Simulation summary

According to rVV10, the (010) surface of InAl4As3Sb2 in Cm (6.3 Å film) (remark: doubtful: it includes the strain energy of another functional's geometry) has a surface energy per unit area of 0.7 J m-2.
According to DFT-HSE06, the (11-20) surface of MoRhCo2 in P3m1 (5.3 Å film) (remark: doubtful: it includes the strain energy of another functional's geometry) has a surface energy per unit area of 2.3 J m-2.
At the EAM (force field) level, PtAu$_3$(110) surface in Pmmm (7.0 Å thick layer) shows a surface energy per unit area of 0.6 J m-2.
According to HSE12, OsAl$_2$(101) surface in I4/mmm (8.9 Å thick layer) (remark: doubtful: it includes the strain energy of another functional's geometry) has a surface energy per unit area of 2.9 J m-2.
According to DFT-PBEsol, CeTiGe(100) surface in P4/nmm (4.0 Å thick layer) has a surface energy per unit area of 1.5 J m-2.
At the PET-MAD-S 1.6+D3(BJ) (machine-learned potential) level, BaAuSbTe$_3$(010) surface in P2$_1$/m (8.9 Å thick layer) shows a surface energy per unit area of 0.4 J m-2.
At the DFT-HSE06 level, the (11-20) surface of kotulskite (PdTe) in P63/mmc (10.4 Å film) (remark: doubtful: it includes the strain energy of another functional's geometry) shows a surface energy per unit area of 0.5 J m-2.
According to DFT-r2SCAN, Co$_2$PtNi$_4$(100) surface in Imm2 (3.8 Å thick layer) has a surface energy per unit area of 2.3 J m-2.
According to HISS+SOC, LuAu$_3$(100) surface in Pmmn (4.9 Å thick layer) (remark: doubtful: it includes the strain energy of another functional's geometry) has a surface energy per unit area of 1.0 J m-2.
At the r2SCAN+D3(BJ)-ATM+SOC level, V$_5$Ge(100) surface in Cmmm (10.3 Å thick layer) shows a surface energy per unit area of 2.8 J m-2.
According to HISS, HfCoSi(001) surface in Pnma (10.5 Å thick layer) (remark: doubtful: it includes the strain energy of another functional's geometry) has a surface energy per unit area of 3.1 J m-2.
At the DFT-r2SCAN level, ordered Hf$_{0.5}$Zr$_{0.5}$Si(110) surface in P4/mmm (8.0 Å thick layer) shows a surface energy per unit area of 1.1 J m-2.
At the r2SCAN+D4+SOC level, Sb$_5$Se$_8$(001) surface in F$\bar{4}$3m (5.8 Å thick layer) (remark: doubtful: it includes the strain energy of another functional's geometry) shows a surface energy per unit area of 0.2 J m-2.
At the DFT-r2SCAN level, HfAlC$_2$(110) surface in P4/mmm (6.8 Å thick layer) shows a surface energy per unit area of 1.4 J m-2.
At the DFT (LDA) level, D03 Fe$_3$Ge(110) surface (8.0 Å thick layer) (remark: doubtful: it includes the strain energy of another functional's geometry) shows a surface energy per unit area of 2.5 J m-2.
At the r2SCAN+SOC level, the (100) surface of AgInSn3 in C2/m (9.2 Å film) (remark: doubtful: it includes the strain energy of another functional's geometry) shows a surface energy per unit area of 0.4 J m-2.
According to PET-OMat-S (machine-learned potential), Mg$_2$TiAu$_3$(101) surface in P4/mmm (12.0 Å thick layer) has a surface energy per unit area of 1.1 J m-2.
At the r2SCAN+D4 level, the (101) surface of CaCu4Zn2 in I4/mmm (3.9 Å film) shows a surface energy per unit area of 1.6 J m-2.
At the EAM (force field) level, the (110) surface of Pt2Pd3Cu in P4/mmm (5.8 Å film) shows a surface energy per unit area of 1.9 J m-2.
According to HSEsol, Ti$_2$Si(10$\bar{1}$0) surface in P6$_3$/mmc (11.4 Å thick layer) (remark: doubtful: it includes the strain energy of another functional's geometry) has a surface energy per unit area of 2.8 J m-2.
According to MACE-MPA-0 (machine-learned potential), the (110) surface of VPtGa in I4mm (3.9 Å film) has a surface energy per unit area of 1.6 J m-2.
At the DFT-r2SCAN level, LaAgZn$_2$(110) surface in Fm$\bar{3}$m (9.7 Å thick layer) shows a surface energy per unit area of 0.9 J m-2.
At the DFT-PBEsol level, the (10-11) surface of Y4SeS2 in R-3m (13.3 Å film) shows a surface energy per unit area of 1.2 J m-2.
At the DFT-PBEsol level, Ca$_2$TeCl$_2$(11$\bar{2}$0) surface in P$\bar{3}$m1 (9.0 Å thick layer) shows a surface energy per unit area of 0.5 J m-2.
At the r2SCAN+rVV10+SOC level, Ti$_6$ZnTe$_2$(10$\bar{1}$0) surface in P$\bar{6}$2m (18.3 Å thick layer) (remark: doubtful: it includes the strain energy of another functional's geometry) shows a surface energy per unit area of 1.6 J m-2.
According to DFT-r2SCAN, SrGeV$_2$O$_8$(110) surface in C2/m (9.2 Å thick layer) has a surface energy per unit area of 0.9 J m-2.
According to MACE-MPA-0 (machine-learned potential), ZrTiGeSi$_3$(100) surface in C2 (4.3 Å thick layer) has a surface energy per unit area of 1.3 J m-2.
According to SCAN+rVV10, NbCoCuIn(110) surface in F$\bar{4}$3m (8.7 Å thick layer) (remark: doubtful: it includes the strain energy of another functional's geometry) has a surface energy per unit area of 2.0 J m-2.
According to DFT-PBEsol, InAu$_2$Sb(110) surface in P4/mmm (11.2 Å thick layer) (remark: doubtful: this method may have relaxed the cell to another structure than the given one) has a surface energy per unit area of 0.5 J m-2.
According to HISS+SOC, Al$_3$B$_2$P$_4$As(010) surface in Cm (7.1 Å thick layer) (remark: doubtful: it includes the strain energy of another functional's geometry) has a surface energy per unit area of 1.0 J m-2.
According to MACE-MPA-0 (machine-learned potential), TiRuP(10$\bar{1}$0) surface in P$\bar{6}$2m (10.7 Å thick layer) has a surface energy per unit area of 2.1 J m-2.
At the DFT-HSE06 level, the (11-20) surface of SrMg2Rh in R3m (6.9 Å film) (remark: doubtful: it includes the strain energy of another functional's geometry) shows a surface energy per unit area of 0.8 J m-2.